Formula & System & Theory & Remark & Result \\
\hline
TiN(001)/monoclinic HfO$_2$(010)/TiN(001) capacitor with excess oxygen (7.5 atoms/nm²) & Ti atom (bonded to 4 N at 1.90 to 2.22 Å and 2 O at 2.02 to 2.31 Å; 2.6 Å from the defect's centre; in the electrode's outer plane) at an N vacancy (in the electrode's outer plane) in a stack & PBEsol ΔSCF on r²SCAN geometries & atoms' shifts narrowly missed their lab check; one small model of the interface; includes a wider rearrangement of the stack; atoms move off their sites & core-level Ti 2p binding-energy shift (relative to the same atom without the defect) -0.54 eV; initial-state part of the Ti 2p shift (relative to the same atom without the defect) -0.46 eV; final-state (screening) part of the Ti 2p shift (relative to the same atom without the defect) -0.08 eV \\
rutile (titania) & titanium-site zirconium (Zr$_\text{Ti}$), charge 0, atom: Ti with 6 O at 1.92 to 1.99 Å, 3.0 Å from the defect & r²SCAN ΔSCF & such values missed their lab check, which had only other elements & core-level Ti 2p binding-energy shift (relative to the perfect crystal) -0.09 eV; initial-state part of the Ti 2p shift (relative to the perfect crystal) -0.13 eV; final-state (screening) part of the Ti 2p shift (relative to the perfect crystal) 0.04 eV \\